Calculated properties

With r2SCAN+rVV10, we obtain for Ti3VC2P2 (No. 156) a density of states N(E) averaged over approximately EF ± 0.4 eV of 0.439 states/eV per atom.

Calculations on CoPdAs (No. 62) with r2SCAN yield a density of states N(E) averaged over approximately EF ± 0.4 eV of 0.480 states/eV per atom and a total energy with respect to the P4/nmm structure of 40.37 meV per atom.

Calculations on FeCoMn (No. 62) (+2% axial strain along [010] at fixed cross-section) with HSE12s yield a density of states N(E) averaged over approximately EF ± 0.4 eV of 0.613 states/eV per atom, a total energy per atom referenced to zero strain of 3.586 meV per atom and a uniaxial stress (tension positive) of 5.518 GPa.

With PBEsol, we obtain for AgFe2SbTe4 (Aem2) (-1.2% biaxial strain in the (001) plane) a density of states N(E) averaged over approximately EF ± 0.4 eV of 0.781 states/eV per atom, a spin polarization around the Fermi energy of 2.94 %, a maximum local spin moment of 2.668 Bohr magnetons, a total energy per atom referenced to zero strain of 0.956 meV per atom and an avg. in-plane stress (+ = tension) of -0.466 GPa.